Computed values

r²SCAN with a full core hole run on amorphous Ga-Zn oxide (Ga:Zn = 2:1), O atom (neighbours Ga at 1.83 Å (which has 4 O), Zn at 1.93 Å (4 O), Ga at 2.10 Å (5 O)), defect-free, quenched sample 6, 1 eV broadening, energy scale calibrated to ZnO's measured peak (remark: such values missed their lab check; a learned potential made the glass) finished: onset of the O K-edge absorption (where the cross-section reaches 0.25 Mb) = 531.72 eV, centroid of the O K-edge absorption (over 528 to 548 eV) = 538.72 eV, peak energy of the O K-edge absorption (1st of 3 peaks) = 533.5 eV, peak energy of the O K-edge absorption (2nd of 3 peaks) = 538.9 eV, peak energy of the O K-edge absorption (3rd of 3 peaks) = 544.2 eV
LAK with a full core hole on r²SCAN geometries run on a-InGaZnO4 (low density, 5.53 g/cc), O atom (neighbours Zn at 1.87 Å (which has 4 O), In at 2.03 Å (4 O), In at 2.08 Å (5 O)), defect-free, quenched sample 6, 1 eV broadening, energy scale calibrated to ZnO's measured peak (remark: such values missed their lab check; a learned potential made the glass) finished: onset of the O K-edge absorption (where the cross-section reaches 0.25 Mb) = 531.40 eV, centroid of the O K-edge absorption (over 528 to 548 eV) = 538.40 eV, peak energy of the O K-edge absorption (1st of 5 peaks) = 533.3 eV, peak energy of the O K-edge absorption (2nd of 5 peaks) = 535.1 eV, peak energy of the O K-edge absorption (3rd of 5 peaks) = 537.4 eV, peak energy of the O K-edge absorption (4th of 5 peaks) = 540.9 eV
r²SCAN with half a core hole run on amorphous In-Ga-Zn-O (In:Ga:Zn = 1:4:1), O atom (neighbours Ga at 1.95 Å (which has 5 O), Ga at 1.99 Å (5 O), Ga at 2.01 Å (5 O), Ga at 2.08 Å (6 O)), defect-free, quenched sample 2, 1 eV broadening, energy scale calibrated to ZnO's measured peak (remark: such values missed their lab check; a learned potential made the glass) finished: onset of the O K-edge absorption (where the cross-section reaches 0.25 Mb) = 533.09 eV, centroid of the O K-edge absorption (over 528 to 548 eV) = 539.43 eV, peak energy of the O K-edge absorption (1st of 2 peaks) = 535.0 eV, peak energy of the O K-edge absorption (2nd of 2 peaks) = 541.1 eV